Formula; Space group; Case; Functional; Remark; Result
Ag2BiO3; #34; electrons; r2SCAN + spin-orbit coupling; The undoped crystal's own electrons and holes change the coefficient by 10 μV/K or more up to 10¹⁹ per cm³ at 900 K, and the second set's often at heavier doping and lower temperature too. Those values, of which some even have their sign reversed, hang on the gap, and on giving electrons and holes the same relaxation time. r2SCAN usually makes a gap too narrow. HSE06 gives these bands a gap of 1.50 eV; "Seebeck coefficient (1e+18 cm⁻³ doping, 600 K) -718 μV K⁻¹; Seebeck coefficient (1e+19 cm⁻³ doping, 600 K) -527 μV K⁻¹; Seebeck coefficient (1e+20 cm⁻³ doping, 600 K) -329 μV K⁻¹; Seebeck coefficient (1e+21 cm⁻³ doping, 600 K) -136 μV K⁻¹"
Mg4B6O13; #217; electrons; r2SCAN + spin-orbit coupling; -; "Seebeck coefficient (1e+18 cm⁻³ doping, 600 K) -521 μV K⁻¹; Seebeck coefficient (1e+19 cm⁻³ doping, 600 K) -325 μV K⁻¹; Seebeck coefficient (1e+20 cm⁻³ doping, 600 K) -146 μV K⁻¹; Seebeck coefficient (1e+21 cm⁻³ doping, 600 K) -39 μV K⁻¹"
Sr3Zr2O7; #139; electrons; HSE06 + spin-orbit coupling; -; "Seebeck coefficient (1e+18 cm⁻³ doping, 600 K) -551 μV K⁻¹; Seebeck coefficient (1e+19 cm⁻³ doping, 600 K) -353 μV K⁻¹; Seebeck coefficient (1e+20 cm⁻³ doping, 600 K) -164 μV K⁻¹; Seebeck coefficient (1e+21 cm⁻³ doping, 600 K) -42 μV K⁻¹"
Cu2SiSe3; Cc; electrons; r2SCAN + spin-orbit coupling; The undoped crystal's own electrons and holes change the coefficient by 10 μV/K or more up to 10¹⁸ per cm³ at 900 K, and the second set's often at heavier doping and lower temperature too. Those values hang on the gap, and on giving electrons and holes the same relaxation time. r2SCAN usually makes a gap too narrow. HSE06 gives these bands a gap of 1.37 eV; "Seebeck coefficient (1e+18 cm⁻³ doping, 600 K) -342 μV K⁻¹; Seebeck coefficient (1e+19 cm⁻³ doping, 600 K) -170 μV K⁻¹; Seebeck coefficient (1e+20 cm⁻³ doping, 600 K) -103 μV K⁻¹"
AgP2; P21/c; holes; HSE06 + spin-orbit coupling; -; "Seebeck coefficient (1e+18 cm⁻³ doping, 600 K) 514 μV K⁻¹; Seebeck coefficient (1e+19 cm⁻³ doping, 600 K) 320 μV K⁻¹; Seebeck coefficient (1e+20 cm⁻³ doping, 600 K) 163 μV K⁻¹; Seebeck coefficient (1e+21 cm⁻³ doping, 600 K) 76 μV K⁻¹"
hexagonal HoH3; -; electrons; HSE06 hybrid DFT; -; "Seebeck coefficient (1e+18 cm⁻³ doping, 600 K) -28 μV K⁻¹; Seebeck coefficient (1e+19 cm⁻³ doping, 600 K) -220 μV K⁻¹; Seebeck coefficient (1e+20 cm⁻³ doping, 600 K) -105 μV K⁻¹"
TmAgTe2; #113; holes; HSE06 hybrid DFT; -; "Seebeck coefficient (1e+18 cm⁻³ doping, 600 K) 476 μV K⁻¹; Seebeck coefficient (1e+19 cm⁻³ doping, 600 K) 285 μV K⁻¹; Seebeck coefficient (1e+20 cm⁻³ doping, 600 K) 141 μV K⁻¹; Seebeck coefficient (1e+21 cm⁻³ doping, 600 K) 78 μV K⁻¹"
YOF; Pnma; holes; HSE06 + spin-orbit coupling; -; "Seebeck coefficient (1e+18 cm⁻³ doping, 600 K) 828 μV K⁻¹; Seebeck coefficient (1e+19 cm⁻³ doping, 600 K) 630 μV K⁻¹; Seebeck coefficient (1e+20 cm⁻³ doping, 600 K) 433 μV K⁻¹; Seebeck coefficient (1e+21 cm⁻³ doping, 600 K) 244 μV K⁻¹"
zircon (ZrSiO4); -; holes; HSE06 + spin-orbit coupling; -; "Seebeck coefficient (1e+18 cm⁻³ doping, 600 K) 754 μV K⁻¹; Seebeck coefficient (1e+19 cm⁻³ doping, 600 K) 556 μV K⁻¹; Seebeck coefficient (1e+20 cm⁻³ doping, 600 K) 361 μV K⁻¹; Seebeck coefficient (1e+21 cm⁻³ doping, 600 K) 190 μV K⁻¹"
In2GeS4; C2/m; holes; HSE06 + spin-orbit coupling; -; "Seebeck coefficient (1e+18 cm⁻³ doping, 600 K) 627 μV K⁻¹; Seebeck coefficient (1e+19 cm⁻³ doping, 600 K) 429 μV K⁻¹; Seebeck coefficient (1e+20 cm⁻³ doping, 600 K) 237 μV K⁻¹; Seebeck coefficient (1e+21 cm⁻³ doping, 600 K) 84 μV K⁻¹"
Mg2SnO4; #55; holes; HSE06 + spin-orbit coupling; -; "Seebeck coefficient (1e+18 cm⁻³ doping, 600 K) 773 μV K⁻¹; Seebeck coefficient (1e+19 cm⁻³ doping, 600 K) 575 μV K⁻¹; Seebeck coefficient (1e+20 cm⁻³ doping, 600 K) 381 μV K⁻¹; Seebeck coefficient (1e+21 cm⁻³ doping, 600 K) 207 μV K⁻¹"
NaSr3BiO6; #167; electrons; r2SCAN + spin-orbit coupling; -; "Seebeck coefficient (1e+18 cm⁻³ doping, 600 K) -494 μV K⁻¹; Seebeck coefficient (1e+19 cm⁻³ doping, 600 K) -299 μV K⁻¹; Seebeck coefficient (1e+20 cm⁻³ doping, 600 K) -126 μV K⁻¹"
BaTeSe; #44; electrons; HSE06 + spin-orbit coupling; -; "Seebeck coefficient (1e+18 cm⁻³ doping, 600 K) -8 μV K⁻¹; Seebeck coefficient (1e+19 cm⁻³ doping, 600 K) -7 μV K⁻¹; Seebeck coefficient (1e+20 cm⁻³ doping, 600 K) -7 μV K⁻¹; Seebeck coefficient (1e+21 cm⁻³ doping, 600 K) -1 μV K⁻¹"
CuMg2GaSe4; #121; electrons; r2SCAN + spin-orbit coupling; -; "Seebeck coefficient (1e+18 cm⁻³ doping, 600 K) -361 μV K⁻¹; Seebeck coefficient (1e+19 cm⁻³ doping, 600 K) -177 μV K⁻¹; Seebeck coefficient (1e+20 cm⁻³ doping, 600 K) -71 μV K⁻¹"
CsAlH4; #62; electrons; HSE06 + spin-orbit coupling; -; "Seebeck coefficient (1e+18 cm⁻³ doping, 600 K) -727 μV K⁻¹; Seebeck coefficient (1e+19 cm⁻³ doping, 600 K) -528 μV K⁻¹; Seebeck coefficient (1e+20 cm⁻³ doping, 600 K) -331 μV K⁻¹; Seebeck coefficient (1e+21 cm⁻³ doping, 600 K) -139 μV K⁻¹"
BaIn2; #74; holes; HSE06 + spin-orbit coupling; -; "Seebeck coefficient (1e+18 cm⁻³ doping, 600 K) 2 μV K⁻¹; Seebeck coefficient (1e+19 cm⁻³ doping, 600 K) 2 μV K⁻¹; Seebeck coefficient (1e+20 cm⁻³ doping, 600 K) 4 μV K⁻¹; Seebeck coefficient (1e+21 cm⁻³ doping, 600 K) 15 μV K⁻¹"